First-principles data

CoPtSi4 (R-3m), (11-20) face, 3.9 Å thick layer
functional: r2SCAN
electron work function: 4.80 eV

Ti3F6Br2Cl4 (C2/m)
functional: PBE+D3(BJ)
remark: doubtful: the cell and its end members may not have kept one structure
formation energy referenced to the Cmmm phases of TiF2Cl2 and TiF2Br2: 0.185 meV/atom